{"compound": "wurtzite-stannite SnHgAg₂S₄", "system": "Bi_Sn, on 1 of 4 sublattice sites", "method": "vdW-DF2", "total magnetic moment per cell [Bohr magnetons]": 0.965, "largest atomic spin magnetic moment [Bohr magnetons]": 0.121}
{"compound": "Pd3ZnO6", "space_group": "Cmmm", "system": "neutral Pd vacancy (4-fold site), 40-atom cell", "method": "r²SCAN+D3(BJ)", "total magnetic moment per cell [Bohr magnetons]": 2, "largest atomic spin magnetic moment [Bohr magnetons]": 0.340}
{"compound": "perovskite KVF3", "space_group": "Pm-3m", "system": "Ba substituting for K, 1 in 8", "method": "PBEsol+U", "remark": "not the ground state; doubtful: the moment doesn't fit the electron count, so bands are partly filled on this k-mesh", "total magnetic moment per cell [Bohr magnetons]": 24.48, "largest atomic spin magnetic moment [Bohr magnetons]": 2.750}
{"compound": "gamma-gallium selenide", "space_group": "R3m", "system": "Ta_Se (site 1 of 2), Ta doping level: 12.5%", "method": "LDA", "remark": "doubtful", "total magnetic moment per cell [Bohr magnetons]": 0.000, "largest atomic spin magnetic moment [Bohr magnetons]": 0.000}
{"compound": "CaSr₂BaSe₄", "space_group": "P2/m", "system": "Sb_Se (next to 2 Ba, 1 Ca and 3 Sr), on 1 of 16 sublattice sites", "method": "N12", "total magnetic moment per cell [Bohr magnetons]": 0.999, "largest atomic spin magnetic moment [Bohr magnetons]": 0.245}
{"compound": "CsCrI3", "space_group": "Pbcn", "system": "Se substituting for I (site 1 of 2), 1 in 24", "method": "BLYP", "total magnetic moment per cell [Bohr magnetons]": 31, "largest atomic spin magnetic moment [Bohr magnetons]": 3.672}
{"compound": "delafossite CuGaO2", "space_group": "R-3m", "system": "Na substituting for Ga, 25% Na", "method": "r²SCAN+D4", "total magnetic moment per cell [Bohr magnetons]": 2, "largest atomic spin magnetic moment [Bohr magnetons]": 0.339}
{"compound": "hafnium pentatelluride", "space_group": "Cmcm", "system": "W_Hf, on 1 of 6 sublattice sites", "method": "rVV10", "remark": "doubtful: the moment doesn't fit the electron count, so bands are partly filled on this k-mesh", "total magnetic moment per cell [Bohr magnetons]": 0.951, "largest atomic spin magnetic moment [Bohr magnetons]": 0.657}
{"compound": "C₃N", "space_group": "Cmmm", "system": "V_C (q = 0) (site 1 of 2), 32-atom simulation cell", "method": "r²SCAN+D3(BJ)", "total magnetic moment per cell [Bohr magnetons]": 2}
{"compound": "RhSrKH₆", "space_group": "F-43m", "system": "V_H (q = 0), 36-atom simulation cell", "method": "r2SCAN", "total magnetic moment per cell [Bohr magnetons]": 1, "largest atomic spin magnetic moment [Bohr magnetons]": 0.207}
{"compound": "ZnHg₂Cd₅S₈", "space_group": "Cm", "system": "V_Cd (q = 0) (site 3 of 5), 48-atom simulation cell", "method": "r²SCAN+D3(BJ)", "remark": "doubtful: the moment doesn't fit the electron count, so bands are partly filled on this k-mesh", "total magnetic moment per cell [Bohr magnetons]": 1.003, "largest atomic spin magnetic moment [Bohr magnetons]": 0.210}
{"compound": "indium niobate", "space_group": "Pnc2", "system": "Nbᵢ (q = 0), 24-atom simulation cell", "method": "PBEsol", "remark": "doubtful", "total magnetic moment per cell [Bohr magnetons]": 0.433, "largest atomic spin magnetic moment [Bohr magnetons]": 0.109}
{"compound": "Cr₂MnTeO₈", "space_group": "Cmmm", "system": "Te_Cr (q = 0), 24-atom simulation cell", "method": "HISS", "remark": "not the ground state", "total magnetic moment per cell [Bohr magnetons]": 12, "largest atomic spin magnetic moment [Bohr magnetons]": 2.513}
{"compound": "rutile tin dioxide", "space_group": "P4₂/mnm", "system": "Lu_Sn, on 1 of 8 sublattice sites", "method": "r2SCAN", "remark": "doubtful: the moment doesn't fit the electron count, so bands are partly filled on this k-mesh", "total magnetic moment per cell [Bohr magnetons]": 0.656, "largest atomic spin magnetic moment [Bohr magnetons]": 0.098}
{"compound": "Al₅PAsSb₃", "space_group": "R3m", "system": "Si_Al (next to 3 P and 1 Sb), on 1 of 20 sublattice sites", "method": "PBEsol", "remark": "doubtful: the moment doesn't fit the electron count, so bands are partly filled on this k-mesh", "total magnetic moment per cell [Bohr magnetons]": 0.556, "largest atomic spin magnetic moment [Bohr magnetons]": 0.102}
{"compound": "RhNaRb₂Br₆", "space_group": "P-3m1", "system": "Fᵢ (q = 0), 30-atom simulation cell", "method": "AM05", "remark": "doubtful: a missing or small moment may come from starting with too little spin, or none", "total magnetic moment per cell [Bohr magnetons]": 0.001, "largest atomic spin magnetic moment [Bohr magnetons]": 0.001}
{"compound": "CrBaSeO₆", "space_group": "C2", "system": "V_O (q = 0) (site 3 of 3), 27-atom simulation cell", "method": "r2SCAN", "total magnetic moment per cell [Bohr magnetons]": 4.001, "largest atomic spin magnetic moment [Bohr magnetons]": 1.979}
{"compound": "lithium hydrogen selenide", "space_group": "Cc", "system": "V_Li (q = 0), 72-atom simulation cell", "method": "MS-PBEl", "remark": "doubtful: the moment doesn't fit the electron count, so bands are partly filled on this k-mesh", "total magnetic moment per cell [Bohr magnetons]": 0.750, "largest atomic spin magnetic moment [Bohr magnetons]": 0.153}
{"compound": "MgCa₂O₃", "space_group": "P-3m1", "system": "As_O (next to 3 Ca and 3 Mg), on 1 of 12 sublattice sites", "method": "PBEsol", "total magnetic moment per cell [Bohr magnetons]": 1, "largest atomic spin magnetic moment [Bohr magnetons]": 0.346}
{"compound": "La₃SbO₃", "space_group": "C2/m", "system": "Ge_Sb, Ge doping level: 25%", "method": "r2SCAN", "remark": "doubtful", "total magnetic moment per cell [Bohr magnetons]": 0.333, "largest atomic spin magnetic moment [Bohr magnetons]": 0.117}
{"compound": "MnCs₂F₅", "space_group": "P4/mmm", "system": "Co_Mn, on 1 of 4 sublattice sites", "method": "PBEsol+U", "remark": "not the ground state", "total magnetic moment per cell [Bohr magnetons]": 14, "largest atomic spin magnetic moment [Bohr magnetons]": 3.408}
{"compound": "nickel orthosilicate", "space_group": "Fd-3m", "system": "Rh_Ni, on 1 of 16 sublattice sites", "method": "r²SCAN+rVV10", "remark": "doubtful: the run may have ended in a false, metastable or unconverged electronic or spin state", "total magnetic moment per cell [Bohr magnetons]": 31}
{"compound": "beta-gallium(II) sulfide", "system": "In_S, on 1 of 16 sublattice sites", "method": "LDA", "remark": "doubtful", "total magnetic moment per cell [Bohr magnetons]": 0.001, "largest atomic spin magnetic moment [Bohr magnetons]": 0.000}
{"compound": "n = 2 Ruddlesden–Popper Ti₂Sr₃O₇", "system": "Ag_Ti, Ag doping level: 10%", "method": "PBEsol", "remark": "doubtful", "total magnetic moment per cell [Bohr magnetons]": 1}
{"compound": "VNiO₄", "space_group": "C2/c", "system": "v_O (q = 0) (3-fold site), 36-atom simulation cell", "method": "r²SCAN-L", "total magnetic moment per cell [Bohr magnetons]": 8, "largest atomic spin magnetic moment [Bohr magnetons]": 1.235}
{"compound": "Mg3Cd3S5Te", "space_group": "Cm", "system": "P substituting for S (site 3 of 5), 1 in 15", "method": "PBEsol", "remark": "doubtful", "total magnetic moment per cell [Bohr magnetons]": 0.000, "largest atomic spin magnetic moment [Bohr magnetons]": 0.075}
{"compound": "zircon-type lanthanum vanadate", "system": "Na_La, on 1 of 6 sublattice sites", "method": "r2SCAN", "total magnetic moment per cell [Bohr magnetons]": 2.001, "largest atomic spin magnetic moment [Bohr magnetons]": 0.241}
{"compound": "24R-silicon carbide", "system": "Re_Si (site 6 of 8), Re doping level: 4.17%", "method": "r²SCAN+D3(BJ)", "remark": "doubtful: the moment doesn't fit the electron count, so bands are partly filled on this k-mesh", "total magnetic moment per cell [Bohr magnetons]": 1.479, "largest atomic spin magnetic moment [Bohr magnetons]": 0.579}
{"compound": "yttrium bromide", "system": "Br_Y (q = 0) in a sheet, 32-atom simulation cell", "method": "MS1", "total magnetic moment per cell [Bohr magnetons]": 2, "largest atomic spin magnetic moment [Bohr magnetons]": 0.601}
{"compound": "CaGe₂O₅", "space_group": "P-1", "system": "Re_Ge (site 1 of 3), on 1 of 8 sublattice sites", "method": "LDA", "total magnetic moment per cell [Bohr magnetons]": 2.99, "largest atomic spin magnetic moment [Bohr magnetons]": 2.090}
{"compound": "Mg₂TeO₅", "space_group": "C2/c", "system": "Sb_Mg, on 1 of 12 sublattice sites", "method": "SCAN", "total magnetic moment per cell [Bohr magnetons]": 1, "largest atomic spin magnetic moment [Bohr magnetons]": 0.223}
{"compound": "Mo₂S₂SeTe", "system": "Br_Se in a sheet, on 1 of 6 sublattice sites", "method": "r2SCAN", "total magnetic moment per cell [Bohr magnetons]": 1, "largest atomic spin magnetic moment [Bohr magnetons]": 0.453}